formula & symmetry & system & method & remark & resistivity at 300 K [μΩ cm] \\
\hline
La$_2$Sc & C2/c & - & GGA-PBEsol & doubtful & 202 \\
Al$_4$Zn$_3$Ba & P4/mmm & at the lattice parameters of CaZn$_3$Al$_4$ & GGA-PBEsol & - & 10 \\
Mo$_2$Si & I4/mmm & - & GGA-PBEsol & - & 32 \\
ZrTa$_2$N$_3$ & P$\bar{6}$2c & - & GGA-PBEsol & - & 23 \\
AuGaSn & F-43m & - & r²SCAN & - & 16 \\
ScZrCdZn & P4mm & - & GGA-PBEsol & - & 54 \\
CuAgLa$_2$Si$_2$ & P$\bar{6}$m2 & - & GGA-PBEsol & - & 48 \\
HfAl2Si & I4/mmm & - & GGA-PBEsol & - & 20 \\
ZrNi2Si2 & I4/mmm & - & GGA-PBEsol & - & 12 \\
ZnNb$_2$Ti$_3$ & Cmmm & at the lattice parameters of Ti$_3$Mo$_2$Zn & GGA-PBEsol & doubtful & 60 \\
OsHfP & P$\bar{6}$2m & at the lattice parameters of TiOsP & GGA-PBEsol & - & 110 \\
VTaCN & P6$_3$mc & - & r²SCAN & - & 47 \\